Simulation summary

r²SCAN+D3(BJ)-ATM predicts that the (100) surface of tetragonal Au1 Na3 O2 in P42/mnm (slab thickness = 9.7 Å) has a surface energy γ of 0.7 J m-2.